1. Au3In4Sn (space group P4mm): r²SCAN ΔEf -0.06 eV per atom
2. Na2Sb2TeSe3 (space group P1): r²SCAN ΔEf -0.69 eV per atom
3. Pt5NiAu4 (space group P4/mmm): PBEsol ΔEf 0.04 eV per atom
4. cubic TiFeCoGa (space group F-43m): AM05 ΔEf -0.53 eV per atom
5. Mo4Mn5CrFe2 (space group C2/m): LDA ΔEf -0.11 eV per atom
6. tetragonal NaGeO (space group I4/mmm): r²SCAN ΔEf -1.13 eV per atom
7. hexagonal MoIr3Co2 (space group P-6m2): r²SCAN ΔEf -0.08 eV per atom
8. tetragonal Au2CuSnTe4 (space group I-42m): vdW-DF2 (remark: doubtful: it includes the strain energy of another functional's geometry) ΔEf 0.12 eV per atom